[PET-OMat-S (machine-learned potential)] trigonal ordered Ge0.125Si0.875C (P3m1, no. 156): volume per atom = 10.7 Å³/atom